formula  space group  system  theory  result
tin mercury selenide Sn5HgSe6  C2/m  Bi_Sn center (site 1 of 3), 1 in every 15 substituted  DFT-HSE06  electronic density of states near the Fermi level (within about 0.4 eV) 0.153 states/eV per atom
W-Fe-Ir compound WFeIr6  P4/mmm  Ag_Ir center (site 2 of 2), 1 in every 24 substituted  DFT-HSE06  electronic density of states near the Fermi level (within about 0.4 eV) 0.378 states/eV per atom; total magnetic moment per cell 0.000 Bohr magnetons; maximum atom-resolved spin moment 3.744 Bohr magnetons
magnesium rhodium gallium boride Mg2Rh5GaB2  P4/mbm  Cd_Ga center, 1 in every 4 substituted  r2SCAN+D3(BJ)-ATM  electronic density of states near the Fermi level (within about 0.4 eV) 0.284 states/eV per atom
Sr-Ag-In compound Sr5Ag2In  Fmmm  neutral V_Sr center (4-fold site), 32 atoms per supercell  DFT-PBEsol  electronic density of states near the Fermi level (within about 0.4 eV) 0.758 states/eV per atom